DFT results

With HSE06 on r²SCAN geometries, we obtain for an In atom (bonded to 5 O and 1 H; to 5 O without the defect; 1.84 Å from the defect) at interstitial H (charge -1; as H on metal; nearest metals Zn at 1.7 Å, In at 1.8 Å, Ga at 3.0 Å, Zn at 3.0 Å and Ga at 3.5 Å) in a-InGaZnO4 (cooling rate 270 K/ps) (remark: such values missed their lab check, which had only other elements; a learned potential made the glass; usually not the lowest form at this charge) a C_Q(¹¹⁵In) of -335 MHz.